DFT results

PBEsol on HSE06 geometries gives the $\mathrm{Al_{Hf}}$-$\mathrm{N_{O}}$ complex in polar orthorhombic HfO$_{2}$ (Pca2$_{1}$, #29) (charge +1, spin 1/2, on the O site with 3 Hf at a mean 2.10 Å, about C1 symmetry, nucleus: O with 1 N at 1.41 Å and 2 Hf at 2.15 to 2.27 Å, 1.41 Å from the atom with the most spin) (remark: the electron may be partly the host's own) an isotropic ¹⁷O hyperfine constant A$_{iso}$ of -2.14 MHz, an A$_{dip}$(¹⁷O) (A∥ = A$_{iso}$ + 2A_dip) of -19.8 MHz, a nuclear quadrupole coupling constant of ¹⁷O of -11.0 MHz and a spin density integrated over the atom's Voronoi cell of 0.112 electrons.
hybrid DFT (HSE06) predicts that the point defect $\mathrm{Cd_{Al}}$ in α-Al$_{2}$O$_{3}$ (R$\bar{3}$c, #167) (charge +1, spin 1, about C3 symmetry, nucleus: O with 4 Al at 1.85 to 2.00 Å, 3.81 Å from the atom with the most spin, mean of 3 alike) has an isotropic ¹⁷O hyperfine constant A$_{iso}$ of -3.14 MHz, an A$_{dip}$(¹⁷O) (A∥ = A$_{iso}$ + 2A_dip) of -2.80 MHz, a nuclear quadrupole coupling constant of ¹⁷O of 2.19 MHz, a quadrupole asymmetry parameter of 0.62, a spin density integrated over the atom's Voronoi cell of 0.031 electrons and a s contribution to the site's PAW-sphere spin magnetisation of 0.001 electrons.